{"compound": "Cd3F2Br4", "space_group": "I4/mmm", "method": "r2SCAN", "B_0 [GPa]": 31}
{"compound": "NbP", "space_group": "P-6m2", "method": "PBE", "mean Fermi velocity ⟨v_F⟩ [10⁵ m/s]": 3.087}
{"compound": "F1 P1 V1", "space_group": "#65", "system": "on the lattice of NbPF", "method": "PBE", "calculated band gap [eV]": 0.00}
{"compound": "Hf2 Mo1 Si4 Ti1", "space_group": "#25", "method": "PBE", "electronic density of states near the Fermi level (within about 0.2 eV) [states/eV per atom]": 0.649}
{"compound": "RbZn2BO3H2", "space_group": "R32", "method": "PBE", "heat of formation [eV atom⁻¹]": -1.32}
{"compound": "Cd1 Ge2 I6", "space_group": "#164", "method": "PBE0@PBE", "calculated smallest valence-to-conduction band gap at the same k-point [eV]": 3.411}
{"compound": "Hf1 S2 Se2 Zr1", "space_group": "#156", "method": "PBE+D3(BJ)", "electron effective mass m* [m0]": 0.50}
{"compound": "simple cubic antimony", "method": "SCAN", "remark": "doubtful", "electronic density of states near the Fermi level (within about 0.2 eV) [states/eV per atom]": 0.471}